Calculated properties

A Zn atom (bonded to 3 O; to 4 O without the defect; 2.50 Å from the defect) at an O vacancy (charge 0; the missing O was bonded to 2 In, 1 Ga and 1 Zn; nearest metals Ga at 1.4 Å, In at 2.0 Å, Zn at 2.5 Å, In at 2.7 Å and Zn at 3.2 Å) in InGaZnO$_{4}$ in the amorphous state was studied in HSE06 on r2SCAN geometries (remark: such values missed their lab check; a learned potential made the glass), where its ⁶⁷Zn quadrupolar coupling constant C_Q equals 46.7 MHz.